DFT results

SevenNet-0 (machine-learned potential) run on SrCu3Si in P4/nmm finished: average volume per atom = 17.7 Å^3/atom
DFT (LDA) run on NbAgIrCu in Pmmm finished: average DOS within approximately ±0.4 eV of the Fermi level = 0.804 states/eV per atom